Simulation summary

At the PBEsol level, Ru2CuPtO8 (No. 71) ((100) in-plane biaxial strain of -1.5%, no out-of-plane cell relaxation) shows a DOS near EF (about ±0.4 eV) of 0.619 states/eV per atom, an E_strain of 7.056 meV atom⁻¹ and a mean in-plane normal stress in the tension-positive convention of -7.614 GPa.
According to r2SCAN+D3(BJ)-ATM, BaSrMg2Zn4Ge4 (C2/m) has a DOS near EF (about ±0.4 eV) of 0.149 states/eV per atom.
At the LDA level, rock-salt zirconium monocarbide shows a DOS near EF (about ±0.4 eV) of 0.160 states/eV per atom.
According to OFR2, ZrMoS4 (No. 59) has a DOS near EF (about ±0.4 eV) of 0.574 states/eV per atom.
At the LDA level, Nb3WS8 (No. 12) shows a DOS near EF (about ±0.4 eV) of 0.509 states/eV per atom.
At the HSEsol level, CaMg3Rh4N4 (I4/mmm) shows a DOS near EF (about ±0.4 eV) of 0.358 states/eV per atom, a maximum zone-centre vibrational frequency of the computational cell of 831.6 1/cm and an enthalpy of mixing ΔH_mix from the P4/mmm end members CaRhN and MgRhN of 51.75 meV atom⁻¹.
At the AM05 level, Zr2TiPd3Zn6 (No. 44) shows a DOS near EF (about ±0.4 eV) of 0.456 states/eV per atom.
At the LDA level, Cu3Au-type Ni3Sn shows a DOS near EF (about ±0.4 eV) of 0.811 states/eV per atom.